First-principles data

Formula & Case & Functional & Remark & Thermodynamically stable charge state for EF at the GaN valence band maximum [e] & Charge state with the lowest formation energy for EF at the CBM of GaN [e] \\
\hline
near-interface N dangling bond back-bonded to three Ga for Si₃N₄ on polar GaN faces & Si₃N₄/GaN interface 2, nitrogen-polar (000-1) orientation of the GaN, 1.0 Å into the GaN & TASK & one site in one model; shallow levels aren't counted; the defect moves or rebonds away from this site & 1 & -1 \\
a Ga dangling bond (backed by three N) near the interface of SiO2 on GaN(1-100) & 0.7 Å into the GaN from interface 2 & r2SCAN & one site in one model; shallow levels aren't counted & 1 & 0.00 \\
a Ga vacancy near the interface of Al2O3 on GaN(0001) & 6.1 Å into the GaN from interface 1, the Ga face, (0001), of GaN against Al2O3, at a site bonded to 4 N & HSE06 & one site in one model; shallow levels aren't counted; the defect moves or rebonds away from this site & 4 & -3 \\